Compound & Space group & Theory & Vzz(In) [×10²¹ V/m²] & EFG asymmetry (In) & Magnitude of CQ(In) [MHz] & Highest NQR transition frequency for In [MHz] & Vzz(Ge) [×10²¹ V/m²] & EFG asymmetry (Ge) \\
\hline
InGeTe3 & P-31m, no. 162 & r²SCAN+rVV10 & -1.14 & 0.00 & 21.3 & 3.55 & -4.78 & 0.00 \\